Calculated properties

Compound & Case & Functional & Remark & Electronic energy of the transition structure in step 2 of the 2-step singlet mechanism referenced to the isolated reactants [kJ mol⁻¹] \\
\hline
gas-phase ligand exchange Pt(CH₃)₂(cod) + AlH(CH₃)₂ → PtH(CH₃)(cod) + Al(CH₃)₃ & cod: 1,5-cyclooctadiene & PBE0-D3(BJ) on a saddle from the learned potential OrbMol-v2 & not checked against measurements; DFT didn't confirm this saddle & -81.1 \\